Calculated properties

## tetragonal ordered Hf₀.₂₅Zr₀.₅Ti₀.₂₅O₂ (#121), +1.6% uniaxial strain along [001], other dimensions held
DFT-r2SCAN results
harmonic mean of the directional hole effective masses: 1.753 mₑ

## orthorhombic Zn₃SO₂ (#36), +1.5% biaxial strain in the (001) plane
DFT-PBE results
harmonic mean of the directional hole effective masses: 0.431 mₑ
elastic strain energy: 3.469 meV per atom
mean biaxial stress (tension positive): 2.583 GPa

## tetragonal BaCdMoWO₈ (#82)
DFT-PBE results
remark: doubtful
harmonic mean of the directional hole effective masses: 2.166 mₑ

## trigonal MgCd₄ZnS₆ (#156), -2.4% biaxial strain in the (10-10) plane
GLLB-SC results
harmonic mean of the directional hole effective masses: 0.591 mₑ

## m-hafnia, +0.8% uniaxial strain along [010]
DFT-r2SCAN results
harmonic mean of the directional hole effective masses: 2.576 mₑ

## trigonal Ga₂AlN₃ (#156), -2% uniaxial strain along [11-20]
DFT-PBEsol results
harmonic mean of the directional hole effective masses: 0.596 mₑ
elastic strain energy: 4.329 meV per atom
uniaxial tensile stress (negative in compression): -6.217 GPa

## In2AlP2As (P3m1)
DFT-PBE results
harmonic mean of the directional hole effective masses: 0.129 mₑ
G_H: 33.24 GPa
Hill-averaged Young's modulus: 84.56 GPa
elastic tensor component C11: 111.2 GPa
elastic tensor component C12: 39.08 GPa

## ScTaO4 (Cmc21), at 10 GPa
DFT-r2SCAN results
harmonic mean of the directional hole effective masses: 2.171 mₑ

## tetragonal InAl₂NP₂ (#119)
DFT (LDA) results
remark: doubtful: the gap is so narrow that the bands may be inverted
harmonic mean of the directional hole effective masses: 0.178 mₑ

## hexagonal magnesium sulfide (#186)
DFT (LDA) results
harmonic mean of the directional hole effective masses: 0.725 mₑ

## SnSi4C5 (R3m), +1% biaxial strain in the (0001) plane, other dimensions held
PBE+D3 results
harmonic mean of the directional hole effective masses: 0.614 mₑ

## cubic LiPbBr₃ (#221)
DFT-PBEsol results
harmonic mean of the directional hole effective masses: 0.127 mₑ
G_H: 6.58 GPa
Hill-averaged Young's modulus: 17.94 GPa
elastic tensor component C11: 53.59 GPa
elastic tensor component C12: 5.76 GPa

## rhombohedral strontium germanate (#155)
DFT (LDA) results
remark: doubtful
harmonic mean of the directional hole effective masses: 2.211 mₑ

## trigonal ordered WS₁.₅Se₀.₅ (#156), +2% uniaxial strain along [11-20]
PBE+D3(BJ) results
harmonic mean of the directional hole effective masses: 0.657 mₑ
elastic strain energy: 4.742 meV per atom
uniaxial tensile stress (negative in compression): 4.216 GPa

## GaAlN2 (P3m1)
DFT (LDA) results
harmonic mean of the directional hole effective masses: 0.684 mₑ

## tetragonal BaAl₂HfO₆ (#123), at 7.5 GPa
DFT-PBE results
remark: doubtful
harmonic mean of the directional hole effective masses: 2.196 mₑ